First-principles data

Crystal; Space group; System; Theory; Remark; Result
HgVO3; P-1, no. 2; T/K = 300; r2SCAN+rVV10; -; "median speed of the phonons responsible for heat conduction along the hardest heat-flow direction 1.0 km/s; τ_median of heat carriers along the axis of smallest κ 8.3 ps"
Y2MnCrO6; P2_1/c, no. 14; -; DFT-HSE06; -; "high-frequency dielectric constant 4.82; real part of the refractive index 2.20; birefringence magnitude 0.088; sub-gap reflectivity R 0.140; electronic polarizability volume 14.9 Å³ per formula unit"
Ca5Te4S; Immm, no. 71; -; r2SCAN+rVV10; -; formation enthalpy -2.00 eV/atom
Sr4P2Te; Fd-3m; holes; r2SCAN + SOC; -; "S at carrier concentration 1e+18 cm⁻³ and T = 300 K 718 μV K⁻¹; S at carrier concentration 1e+19 cm⁻³ and T = 300 K 520 μV K⁻¹; S at carrier concentration 1e+20 cm⁻³ and T = 300 K 321 μV K⁻¹; S at carrier concentration 1e+21 cm⁻³ and T = 300 K 120 μV K⁻¹"
CuCrHfS4; Imma, no. 74; -; DFT-r2SCAN; -; "root-mean-square displacement of hafnium atoms along a at 298 K 0.084 Å; √⟨u_b²⟩ of Hf at 298 K 0.095 Å; square root of the c-axis mean-square displacement (MSD) of Hf at 298 K 0.093 Å; root-mean-square displacement of sulfur atoms along a at 298 K 0.084 Å; √⟨u_b²⟩ of S at 298 K 0.081 Å; square root of the c-axis mean-square displacement (MSD) of S at 298 K 0.083 Å"
Rb2PbTh2Te6; C2/m, no. 12; -; r2SCAN+rVV10; -; "upper limit of the phonon spectrum 158 cm^-1; highest longitudinal-optic mode frequency at the Brillouin zone centre 158 cm^-1; phonon band centre 83 cm^-1; θD (from mean phonon frequency) 160 K; largest frequency gap in the phonon band structure 0 cm^-1; zero-point energy 15.5 meV per atom"
BeGeN2; Pna2_1, no. 33; -; DFT-r2SCAN; -; "refractive index for polarisation parallel to the a-axis 2.213; refractive index for light polarized along the b axis 2.196; nc 2.247"
SrMg2Bi2; P-3m1, no. 164; -; r2SCAN+rVV10; -; "pressure derivative of the highest mode frequency 5.7 cm-1/GPa; Grueneisen coefficient of the highest-lying vibrational mode 0.93; minimum Grüneisen coefficient of vibrational modes with wavenumbers of at least 50 cm-1 0.93; volumetric elastic modulus 38 GPa"
La2ZrSe5; Pnma, no. 62; -; r2SCAN+rVV10; -; "upper limit of the phonon spectrum 249 cm^-1; highest longitudinal-optic mode frequency at the Brillouin zone centre 249 cm^-1; phonon band centre 135 cm^-1; θD (from mean phonon frequency) 260 K; largest frequency gap in the phonon band structure 0 cm^-1; zero-point energy 25.2 meV per atom"
Ag2BeSnS4; I-4, no. 82; -; DFT-r2SCAN; -; "high-frequency dielectric constant 6.66; ionic dielectric constant ε_ion 2.87; real part of the refractive index 2.58; birefringence magnitude 0.035; sub-gap reflectivity R 0.195; electronic polarizability volume 26.5 Å³ per formula unit"
Ba4SbAsO; I4mm, no. 107; -; DFT-r2SCAN; -; "ordinary index of refraction no (E ⊥ c) 2.794; nc 2.744"
SrCaZnSbP; Cmc2_1, no. 36; -; r2SCAN + SOC; The undoped crystal's own electrons and holes change the coefficient by 10 μV/K or more up to 10¹⁸ per cm³ at 600 K and up to 10¹⁹ at 900 K, and the second set's often at heavier doping and lower temperature too. Those values hang on the gap, and on giving electrons and holes the same relaxation time. r2SCAN usually makes a gap too narrow. HSE06 gives these bands a gap of 0.61 eV; "intrinsic Seebeck coefficient along the c axis at room temperature -154 μV K⁻¹; intrinsic Seebeck coefficient along the c axis at 600 K -132 μV K⁻¹; intrinsic Seebeck coefficient along the c axis at 900 K -128 μV K⁻¹"
LaRhTe; F-43m, no. 216; -; r2SCAN and r2SCAN+rVV10; -; largest ωLO among the polar modes 167 cm^-1
tetragonal LaFeAsO; -; -; DFT-r2SCAN; -; constant-volume specific heat (Cv, 298 K) 0.315 kJ/(kg K)
Tl2SnO3; Pnma; -; DFT-r2SCAN; -; "shortest Sn–O bond length 2.03 Å; shortest Tl–O bond length 2.51 Å"
PdCrSnO6; P4_2nm, no. 102; -; r2SCAN and PBEsol+U; -; "elastic constant C11 274 GPa; elastic constant C12 212 GPa; elastic constant C13 165 GPa; elastic constant C33 461 GPa; elastic constant C44 89.5 GPa; elastic constant C66 213 GPa"